crystal	space group	functional	ΔEf [eV/atom]
HfMgF₆	R3̄	PET-MAD-S 1.6 (machine-learned potential)	-4.01
AgH3N3C3O3Cl	R3m	r2SCAN	-0.65